Formula & Case & Theory & Remark & Bulk-to-segregation-site energy difference for the solute, substitutional in bulk CoSi$_{2}$ as reference (negative = exothermic segregation) [eV] \\
\hline
Mn substituting for Co at the Σ9 (221)[1-10] symmetric tilt grain boundary in fluorite CoSi2 & substituting for Co 0.2 Å from the boundary plane, one solute atom per 1.27 nm² & DFT-r2SCAN & not checked against measurements; a lower, rearranged form isn't counted & -0.47 \\